Q: What does rev-vdW-DF2//r2SCAN+rVV10 give for the reaction N-H* + Hf(NMe2)4 → N-Hf(NMe2)3* + HNMe2 (Hf(NMe2)4 = tetrakis(dimethylamido)hafnium) at a full inhibitor layer of pinacolborane (bound by HBpin + H* → BC6H12O2* + H2; 1.7 per nm²), less one molecule per cell, on amorphous Si3N4 with 4.3 NH2 and 4.3 NH per nm² (1.16 nm² cell) (remark: not checked against measurements; crowded by its periodic images; its edge-sharing tetrahedra may be unusually reactive; one patch of a glass that a learned potential made; the slab has a lower form)?
A: The E_a from the adsorbed state is 0.20 eV.

Task: estimate the transition-state theory on HSE06-D3(BJ)//r2SCAN+rVV10 result for the reaction O-H* + HfCp(NMe2)3 → O-Hf(C5H5)(NMe2)2* + HNMe2 (HfCp(NMe2)3 = (cyclopentadienyl)tris(dimethylamido)hafnium) at a full inhibitor layer of 1-octanethiol (bound by OctSH + OH* → C8H17S* + H2O; 4.2 per nm²) on amorphous HfO2 with 6.7 OH per nm² (1.19 nm² cell, gas at 10 Pa) (remark: not checked against measurements; from a constrained structure, not a true saddle; one patch of a glass that a learned potential made; with estimated vibrations).
Answer: decadic logarithm of the rate coefficient in s⁻¹ for reaction out of the adsorbed state at 250 °C -111.2

Task: estimate the optB88-vdW//r2SCAN+rVV10 result for the reaction Mo(MeCp)(CO)2(NO) → Mo(MeCp)(CO)(NO)* + CO (Mo(MeCp)(CO)2(NO) = dicarbonyl(methylcyclopentadienyl)(nitrosyl)molybdenum) at a full inhibitor layer of acetic acid (bound by AcOH + OH* → C2H3O2* + H2O; 3.4 per nm²), less one molecule per cell, on a-SiO₂ slab with 4.1 surface OH per nm² (in-plane cell area 1.45 nm²) (remark: not checked against measurements; one patch of a glass that a learned potential made; the slab has a lower form).
Answer: reaction energy from the separated reactants to the adsorbed products 0.73 eV and net reaction energy with reactants and products at infinite separation 0.89 eV

Task: estimate the transition-state theory on HSE06-D3(BJ)//r2SCAN+rVV10 result for the reaction Ru(cymene)(chd·H)* + H2 → Ru(chd·H)(H2)* + cymene (with the co-reactant's H-H bond parted) on amorphous TiO₂ with an OH density of 4.1 nm⁻² and an adsorbed O-Ru(cymene)(chd·H)* left by O-H* + Ru(cymene)(chd) (1.46 nm² supercell, gas pressure 10 Pa) (remark: not checked against measurements; a lower path may exist; an approximate top, which may be no true saddle; one patch of a glass that a learned potential made; with estimated vibrations).
Answer: lg(r_net / s⁻¹) per site, competing pathways excluded, T = 150 °C -16.5, lg(r_net / s⁻¹) per site, competing pathways excluded, T = 250 °C -12.7, lg(r_net / s⁻¹) per site, competing pathways excluded, T = 350 °C -10.1 and lg(r_net / s⁻¹) per site, competing pathways excluded, T = 450 °C -8.2

Q: What does rev-vdW-DF2//r2SCAN+rVV10 give for the reaction Hf(NMe2)4 → C8H23HfN4* + H* (by C-H scission; Hf(NMe2)4 = tetrakis(dimethylamido)hafnium) on clean Ru(101̄0) (in-plane cell area 0.92 nm²) (remark: r2SCAN+rVV10 missed its lab check on barriers; crowded by its periodic images; its electronic state is in doubt; r2SCAN+rVV10's magnetism here may be an artefact)?
A: The E_a from the adsorbed state is 0.26 eV and the transition-state energy referenced to the reactants at infinite separation is -3.85 eV.

Task: estimate the optB88-vdW//r2SCAN+rVV10 result for the reaction C8H20NSi* → CH2* + C7H18NSi* at a full inhibitor layer of butyl(dimethylamino)dimethylsilane (bound by SiMe2(nBu)(NMe2) → SiC8H20N* + ½ H2; 2.0 per nm²) on bare W(110) (1.48 nm² cell) (remark: r2SCAN+rVV10 missed its lab check on layers' densities and losses).
Answer: kinetic barrier 0.23 eV

Task: estimate the optB88-vdW//r2SCAN+rVV10 result for the reaction O-H* + Hf(MeCp)2Me2 → O-Hf(MeCp)2Me* + CH4 (Hf(MeCp)2Me2 = dimethylbis(methylcyclopentadienyl)hafnium) on TiN(111), with a full layer of O in the places of the next N, and H on one O in three (1.62 nm² cell) (remark: not checked against measurements).
Answer: net reaction energy with reactants and products at infinite separation -2.04 eV

Q: What does rev-vdW-DF2//r2SCAN+rVV10 give for the reaction Cu(dmap)2 → Cu(dmap)* + dmap* (Cu(dmap)2 = bis(1-dimethylamino-2-propoxo)copper) on clean Cu(111) (in-plane cell area 1.48 nm²) (remark: r2SCAN+rVV10 missed its lab check on barriers; a higher saddle may lie on the way)?
A: The transition-state energy referenced to the reactants at infinite separation is -1.68 eV.

Q: What does transition-state theory on rev-vdW-DF2//r2SCAN+rVV10 give for the reaction MoCl5 → MoCl4* + Cl* at a full inhibitor layer of trimethoxy(propyl)silane (bound by Si(nPr)(OMe)3 + H* → SiC5H13O2* + CH4O; 1.6 per nm²), less one molecule per cell, on amorphous Ta2O5 with 4.7 OH per nm² (1.27 nm² cell, gas at 10 Pa) (remark: not checked against measurements; from a constrained structure, not a true saddle; in the adsorbed product the ligand only bridges to the surface; no saddle was found; one patch of a glass that a learned potential made; the product can fall back, so it assumes a further step that takes 1 s; the slab has a lower form; with estimated vibrations)?
A: The lg(r_net / s⁻¹) per site, competing pathways excluded, T = 250 °C is -2.8, the lg(r_net / s⁻¹) per site, competing pathways excluded, T = 400 °C is -5.2 and the lg(r_net / s⁻¹) per site, competing pathways excluded, T = 550 °C is -6.7.

Q: What does transition-state theory on optB88-vdW//r2SCAN+rVV10 give for the reaction Mo(CO)6 → Mo(CO)5* + CO at a full inhibitor layer of octylphosphonic acid (bound by OctPO3H2 → OctPO3H2*; 4.5 per nm²) on a-Al₂O₃ slab with 7.2 surface OH per nm² (1.11 nm² supercell, gas pressure 10 Pa) (remark: not checked against measurements; a structure isn't fully relaxed; from a constrained structure, not a true saddle; one patch of a glass that a learned potential made; the final products' energy is unknown; the reference layer relaxed to a lower form; the slab has a lower form; with estimated vibrations)?
A: The lg(r_net / s⁻¹) per site, competing pathways excluded, T = 150 °C is -76.1, the lg(r_net / s⁻¹) per site, competing pathways excluded, T = 250 °C is -61.6 and the lg(r_net / s⁻¹) per site, competing pathways excluded, T = 350 °C is -51.8.

Q: What does transition-state theory on ωB97M-V//r2SCAN+rVV10 give for MoO2Cl2 adsorbed on hydroxylated rutile SnO₂(110), with 4.7 terminal OH and 4.7 bridging OH per nm² (in-plane cell area 1.29 nm²) (remark: not checked against measurements; sensitive to the slab's thickness)?
A: The Arrhenius E_a for molecular desorption at 250 °C is 0.99 eV, the log10[k_des,mol (s⁻¹)] at 150 °C is 5.9, the log10[k_des,mol (s⁻¹)] at 250 °C is 8.2, the log10[k_des,mol (s⁻¹)] at 350 °C is 9.7 and the log10[k_des,mol (s⁻¹)] at 450 °C is 10.7.